{"formula": "Zr3Rh2PdIn2Al", "sg": "Amm2", "xc": "DFT (r2SCAN)", "interband ε2 at 0.5 eV": 30, "interband ε2 at 0.75 eV": 23, "interband ε2 at 1 eV": 32, "interband ε2 at 1.25 eV": 30, "interband ε2 at 1.5 eV": 25, "interband ε2 at 2 eV": 25}
{"formula": "Sc5Bi4", "sg": "#87", "xc": "r2SCAN+rVV10", "magnetization [T]": 0.023, "spin polarization of the density of states at the Fermi level [%]": -10}